DFT results

Crystal, Symmetry, Case, Theory, Remark, Result, expt.
Co₃BeSi₄, "R3m, #160", -, r2SCAN, -, B0 198 GPa, -
BeS, P63mc, -, r2SCAN, -, cell volume per atom 14.5 Å³ per atom, -
MgTa3O8, Immm, -, r2SCAN, the magnetic order is undecided, net magnetization 0.08 μB/atom, -
CrPd2, Immm, -, r2SCAN, -, B0 158 GPa, -
CdZnSb₃As, "P4₁, #76", -, r2SCAN, -, "lattice thermal conductivity along the a axis at 300 K from the Boltzmann transport equation with r2SCAN 4.24 W/(m K); b-axis lattice thermal conductivity at 300 K from the Boltzmann transport equation with r2SCAN 4.24 W/(m K); lattice thermal conductivity κL in the c direction at 300 K from the phonon BTE with the r2SCAN functional 3.30 W/(m K); phonon mean-free-path at a normalised accumulated thermal conductivity of 0.5 at 300 K (Peierls–Boltzmann equation, r²SCAN) 213.8 nm; r2SCAN-BTE orientationally averaged lattice thermal conductivity at 300 K in the isotopically pure limit 3.97 W/(m K); relative weight of four-phonon processes in the scattering of heat-conducting phonons at 300 K (r2SCAN Boltzmann transport) 9.9 %", -
Hg₃V₂O₆, "P1̄, #2", -, an optimally tuned hybrid (PBE-based), -, tuned short-range exact-exchange mixing parameter 34.1 %; spread of the Wannier function used for tuning 3.68 Å², -
NaSrI₂Br, "Pnma, #62", -, r2SCAN, -, elastic shear modulus 9 GPa; modulus of elasticity 25 GPa, -
Ca3Zr2Ta2O12, P-1, -, r2SCAN, -, calculated band gap Eg 3.73 eV, -
Rh₅Si₃ (100) surface, "Pbam, #55", -, r2SCAN, -, work function 4.57 eV, -
CaYNbVO₆, "Pc, #7", -, r²SCAN+U, -, cell volume per atom 11.9 Å³ per atom, -
Sn₃Te₂Se, "Pnma, #62", -, r²SCAN+rVV10, -, "lattice thermal conductivity along the a axis at 300 K from the Boltzmann transport equation with r2SCAN 0.58 W/(m K); b-axis lattice thermal conductivity at 300 K from the Boltzmann transport equation with r2SCAN 1.45 W/(m K); lattice thermal conductivity κL in the c direction at 300 K from the phonon BTE with the r2SCAN functional 0.89 W/(m K); phonon mean-free-path at a normalised accumulated thermal conductivity of 0.5 at 300 K (Peierls–Boltzmann equation, r²SCAN) 13.9 nm; r2SCAN-BTE orientationally averaged lattice thermal conductivity at 300 K in the isotopically pure limit 0.99 W/(m K); relative weight of four-phonon processes in the scattering of heat-conducting phonons at 300 K (r2SCAN Boltzmann transport) 15.9 %", -
Cs₃AsTe₃ (011) surface, "P2₁/m, #11", -, r²SCAN+rVV10, -, specific surface energy 0.20 J m-2, -
TiPdPb, "F4̄3m, #216", temperature: 300, r2SCAN, -, lattice thermal conductivity κL in the c direction at 300 K from the phonon BTE with the r2SCAN functional 9.07 W/(m K), -
Tl₅SrTiTaSe₈, "P2, #3", -, r²SCAN+rVV10, -, elastic shear modulus 7 GPa; modulus of elasticity 20 GPa, -
Ca₂C₃, "I4̄3d, #220", -, r2SCAN, -, energy width of the hyperbolic regime 0.00 eV; CIELAB chroma C*ab 82; L* 71; redness (a*) 16; b* 80; solar absorptivity of a planar surface 57 %, -
ThCu₂Si₂ (104) surface, "I4/mmm, #139", -, r2SCAN, -, specific surface energy 1.44 J m-2, -
Sb₄O₄BrF₃ (101) surface, "Pm, #6", -, r²SCAN+rVV10, -, specific surface energy 0.23 J m-2, -
Li₂Pd₂H₃ (201) surface, "Cmmm, #65", -, r2SCAN, -, work function 3.98 eV, -
Au₄SiSe₄, "Pban, #50", -, r²SCAN+rVV10, -, density ρ 7.79 g/cc; E_coh per atom 3.57 eV/atom, -
CaAu5, F-43m, -, r2SCAN, -, resistivity ρ at 300 K 31.1 uOhm cm, -
Li2MgSe2, R3m, -, a fit to the RPA's screening (on r²SCAN's bands), -, range-separation parameter μ 1.16 Å⁻¹, -
NiZnSi, "P4/nmm, #129", -, r2SCAN, -, B0 133 GPa, -
GeSiN₂, "Pna2₁, #33", -, r2SCAN, -, electronic part of the relative permittivity at the r²SCAN level 5.10, -
La₂Sn₂O₇ pyrochlore, -, -, HSE06, -, calculated minimum direct band gap 4.48 eV; density ρ 6.80 g/cc; decomposition energy ΔEd (compound minus competing phases) -112 meV/atom, band gap 4.5 eV (pyrochlore)
MgZn₂Sb₃, "P2₁/c, #14", temperature: 300, "derived from AMSET without the carriers' screening of phonons (r²SCAN's bands fitted to HSE06's, with spin-orbit coupling), and from the phonons' Boltzmann equation (r²SCAN)", -, maximum p-type thermoelectric figure of merit at 600 K (κL scaled from 300 K) 1.30, -
MgSi₁₀C₁₀, "P3m1, #156", temperature: 300, HSE06, -, "BTE-calculated κ_latt in the direction of easiest heat flow at 300 K (DFT-HSE06) 148.96 W/(m K); orientation-averaged phonon thermal conductivity at 300 K excluding phonon-isotope scattering (BTE with the HSE06 hybrid functional) 136.23 W/(m K); four-phonon scattering fraction for heat-carrying phonons at 300 K (BTE, HSE06) 4.1 %; phonon MFP at 50% of cumulative κL at 300 K from the HSE06 Boltzmann transport equation 99.2 nm; 300 K lattice thermal conductivity (LTC) along a from the Peierls–Boltzmann equation using HSE06 148.96 W/(m K); lattice thermal conductivity along the b axis at 300 K from the Boltzmann transport equation with HSE06 148.96 W/(m K)", -
Ti3O5, Cc, -, r²SCAN+U, -, density ρ 4.25 g/cc; decomposition energy ΔEd (compound minus competing phases) -8 meV/atom, "Ti3O5 (monoclinic, C2/m): density 4.24 g/cm³ (theoretical density)"
HgTi₂O₅, "P1̄, #2", "gap: HSE06, wavelength: 589, thickness: 500", "r²SCAN with independent particles and HSE06's gap, at long wavelengths", -, long-wavelength refractive index (IPA) 2.21; zero-frequency birefringence at the independent-particle level 0.249, -
ScTi₂B₄C, "R3̄m, #166", -, "phonons alone in r²SCAN, at 300 K", -, electron mean free path λ at 300 K (r2SCAN) 17.7 nm, -
KNa₃Ta₄Si₈O₂₈ (011̄) surface, "P1, #1", -, r2SCAN, -, specific surface energy 0.98 J m-2, -
CaCu₂O₄, "I4₁/a, #88", -, HSE06, -, BTE-calculated κ_latt in the direction of easiest heat flow at 300 K (DFT-HSE06) 18.72 W/(m K), -
TmCoH₃, "Cmcm, #63", -, Boltzmann equation in r²SCAN, without scattering by spins, "κ_lat along the lowest-conductivity axis (T = 300 K, r²SCAN) 15.22 W/(m K); directionally averaged lattice thermal conductivity κL at 300 K from the r2SCAN phonon BTE 20.56 W/(m K)", -